Simulation summary

| Crystal | Symmetry | Method | Electronic permittivity | Lowest optical vibration at Γ [cm⁻¹] | Highest vibration at Γ, with the longitudinal shift [cm⁻¹] |
|---|---|---|---|---|---|
| AuAg₂Na₃S₃ | Cmcm | r2SCAN | 4.02 | 25 | 354 |
| BeS₂ | Pa3̄ | HSE06 | 7.71 | 189 | 542 |
| Sn₂LiKTe₃ | P6₃mc | r²SCANh | 11.40 | 20 | 355 |
| Ta₄Ba₅O₁₅ | P3̄m1 | r²SCANh | 4.21 | 67 | 882 |